First-principles data

- amorphous InGaZnO4, Zn atom (bonded to 4 O; 3.71 Å from the defect) at an O vacancy (charge 0; the missing O was bonded to 3 In and 1 Zn; nearest metals In at 1.5 Å, In at 2.0 Å, In at 2.4 Å, Zn at 2.5 Å and Zn at 3.1 Å): r²SCAN (remark: not checked against measurements; a learned potential made the glass; with the core hole its sign may differ) initial-state Zn 1s binding-energy shift (relative to its element's mean in the defect-free film) -0.41 eV, initial-state Zn 1s binding-energy shift (relative to the same atom without the defect) 0.10 eV